DFT results

DFT (PBE) gives a substitutional N impurity at the O site (next to 5 Mg and 1 Zn) in Mg5 O6 Zn1 (C2/m) (16.7% N) a lattice parameter a of 15.80 angstrom, a b of 3.013 angstrom, a c of 5.218 angstrom, an average distance from the dopant site to its 6 nearest neighbors of 2.165 angstrom and a change in average atomic volume of 1.615 %. DFT (PBE) gives As1 In2 P1 (Pmn2$_1$) a lattice parameter a of 4.283 angstrom, a b of 8.585 angstrom, a c of 6.052 angstrom, a ρ$_{calc}$ of 5.007 g cm⁻³, an average nearest-neighbor distance ⟨d$_{NN}$⟩ of 2.599 angstrom and a shortest interatomic distance of 2.579 angstrom. DFT (PBEsol) predicts that a substitutional Ga impurity at the Zn site (site 3 of 4) in Mg1 O8 Zn7 (Amm2) (1 in 14) has a lattice parameter a of 3.232 angstrom, a b of 12.90 angstrom, a c of 9.107 angstrom, an average distance from the dopant site to its 4 nearest neighbors of 1.887 angstrom and a change in average atomic volume of 0.733 %. PBE+D3(BJ) predicts that Cd1 Cl4 Mg1 (C2/m) has a lattice parameter a of 11.93 angstrom, a b of 3.730 angstrom, a c of 6.510 angstrom, a ρ$_{calc}$ of 3.248 g cm⁻³, an average nearest-neighbor distance ⟨d$_{NN}$⟩ of 2.542 angstrom and a β (conventional cell) of 100.5 degrees.